Simulation summary

* Al2CrTeO8 (Cmmm): hybrid DFT (HSE06) largest atomic spin magnetic moment 2.122 μ_B